Simulation summary

When CdCsI3 (space group Pm-3m) is calculated with PBEsol, the B_0 is 23 GPa.
When cubic SnSrO3 (space group Pm-3m) is calculated with r2SCAN (remark: without LO-TO splitting), the highest optical phonon frequency at Γ is 703 1/cm.
We ran PET-OMat-S (machine-learned potential) on a sheet of VS2 (-1.5% uniaxial strain along a shortest lattice vector) and found that its energy difference ΔE with respect to the unstrained lattice is 1.922 meV/atom and its 2D uniaxial stress σ (positive in tension) is -1.441 N/m.
When MnNbBC (space group Pnma) is calculated with PBE, the unit-cell parameter a is 6.333 Å, the unit cell dimension b is 2.842 Å and the unit-cell parameter c is 8.442 Å.
When Ni4N (space group P-43m) (-1% biaxial strain in the (001) plane) is calculated with PET-OMAD-S (machine-learned potential), the mean atomic volume is 10 Å³ per atom.
When a sheet of TiS2 (on the lattice of TiSe2) is calculated with PBEsol, the lowest zone-centre optic mode frequency (negative when imaginary) is 102.8 1/cm.
When SnGe5Si2 (space group P3m1) is calculated with PBEsol, the D(E) averaged from about 0.2 eV below to about 0.2 eV above E_F is 0.096 states/eV per atom.
When AuSbS2 (space group C2/c) (using the AgSbS2 cell parameters) is calculated with r2SCAN, the electron effective mass m* is 0.41 m_0.
We ran r2SCAN on β-brass (ZnCu) (space group Pm-3m) and found that its D(E) averaged from about 0.2 eV below to about 0.2 eV above E_F is 0.236 states/eV per atom.
We ran revPBE on Pb2Cd4S5Te (space group P3m1) and found that its mean atomic volume is 31 Å³ per atom.
When MoWN2 (space group Pmm2) (biaxially strained by -3% in the (100) plane) is calculated with PBE, the mean atomic volume is 10 Å³ per atom.
We ran PBE on FeMnTi2 (space group P4/mmm) (biaxially strained by +2.25% in the (001) plane) and found that its lowest zone-centre optic mode frequency (negative when imaginary) is 147.0 1/cm.
When GeSi7 (space group Amm2) (at 1.5 GPa) is calculated with LDA, the mean atomic volume is 20 Å³ per atom.
When NbTaP2 (space group P3m1) is calculated with PET-MAD-S 1.6 (machine-learned potential), the formation energy is -0.2 eV per atom.
We ran PET-OMat-S (machine-learned potential) on Ta3VO10 (space group Amm2) (remark: doubtful: the cell's symmetry or starting geometry may have kept it from a lower structure) and found that its lowest zone-centre optic mode frequency (negative when imaginary) is -57.90 1/cm.
When Fe2In2CSe (space group P4mm) (biaxially strained by +1.6% in the (001) plane) is calculated with revTPSS, the D(E) averaged from about 0.2 eV below to about 0.2 eV above E_F is 0.512 states/eV per atom.